DFT results

ordered Ga$_{0.4}$Al$_{0.6}$P$_{0.2}$As$_{0.8}$ [Imm2], (010) surface, 8.0 Å thick layer by hybrid DFT (HSE06) → calculated band gap 1.76 eV
Pt$_{2}$CoRh$_{6}$ [C2/m], (100) surface, 5.4 Å thick layer by DFT (r2SCAN) → net magnetic moment 1.05 μB per atom
MoTiC$_{2}$ [R$\bar{3}$m], Mo-site Pb, on 1 of 7 sublattice sites by DFT (r2SCAN) → density of states within about 0.4 eV of the Fermi level 0.320 states/eV per atom
ordered Sc$_{0.25}$In$_{0.5}$Al$_{0.25}$N [R3m], (11$\bar{2}$0) surface, 4.7 Å thick layer by MACE-MPA-0 (machine-learned potential) → surface energy 1.67 J/m²
CdBeSe$_{2}$ [Pmc2$_{1}$], (110) surface, 13.5 Å thick layer by hybrid DFT (HSE06) → calculated band gap 2.76 eV
In$_{4}$AuBa$_{2}$Ge$_{3}$ [P$\bar{4}$m2], neutral In antisite on the Ba site, 30 atoms/cell by BEEF-vdW → density of states within about 0.4 eV of the Fermi level 0.395 states/eV per atom
Sn$_{2}$CaRb$_{2}$Se$_{4}$ [C2/m], (010) surface, 4.2 Å thick layer by HSE12 → ionization potential 5.08 eV
Ag$_{2}$Sr$_{2}$Ge [C2/c] by DFT (LDA) → density of states within about 0.2 eV of the Fermi level 0.256 states/eV per atom